First-principles data

With DFT (LDA), we obtain for Ti$_2$SrBaO$_6$ (Pmm2, No. 25) (superlattice, 2/2 stacking) a m$_e$* of 0.60 m_0.
Calculations on alpha-GaCuO$_2$ with TPSS yield a m$_e$* of 0.48 m_0.
With DFT (r2SCAN), we obtain for Al2SbAs (P-421m) (2 + 2 superlattice) a m$_e$* of 0.26 m_0.
Calculations on ZnMgSe$_2$ (P$\bar{4}$2$_1$m, No. 113) (superlattice, 2/2 stacking) with DFT (r2SCAN) yield a m$_e$* of 0.19 m_0.
With DFT (r2SCAN), we obtain for CuLiSrO$_2$ (Imma, No. 74) (superlattice, 1/1 stacking) (remark: doubtful: two programs disagree under PBEsol) a m$_e$* of 0.92 m_0.
With DFT (r2SCAN), we obtain for GdCsSeS (P2/m, No. 10) (superlattice, 1/1 stacking) (remark: doubtful) a m$_e$* of 0.45 m_0.
With WC, we obtain for Sc2InAlN4 (Pm) a m$_e$* of 0.25 m_0.
Calculations on Ga$_2$MgSe$_4$ (P$\bar{4}$2m, No. 111) with SCAN yield a m$_e$* of 0.17 m_0.